MgCoAu2B (space group P4/mmm) / PET-OMat-S (machine-learned potential) / V/N: 14.7 Å^3/atom
Ag3Zn4 (space group I4/mmm) / OFR2 / density of states within about 0.2 eV of the Fermi energy: 0.228 states/eV per atom
La2Cu2O5 (space group Pbam), -1.2% biaxial strain in the (001) plane / PBEsol+DMFT / maximum long-time d-shell magnetic moment in the paramagnetic phase: 0.775 μ_B / largest instantaneous d-shell moment m_inst: 0.920 μ_B
Bi3SbTe6 (space group R3m) / r2SCAN+rVV10 / a-axis length: 4.370 Å / unit-cell parameter c: 62.73 Å / ρ: 7.273 g/cm3 / avg. NN distance rNN: 3.085 Å